formula, symmetry, system, functional, result
LiBa3SiTe4I3, P63, Sb on Te's site, "the study of a defect (r2SCAN, along one configuration coordinate)", HR factor of the defect 15.6
La2TeO6 (lanthanum orthotellurate), P212121, Ca_La defect, "the study of a defect (r2SCAN, along one configuration coordinate)", HR factor of the defect 23.3
KNa2VO4, I-42m, N on O's site, "the study of a defect (r2SCAN, along one configuration coordinate)", HR factor of the defect 14.5
AlBeCdAgS4, Pc, Pd_Ag defect, "the study of a defect (r2SCAN+rVV10, along one configuration coordinate)", HR factor of the defect 11.3; room-temperature spectral width of the acceptor emission 0.35 eV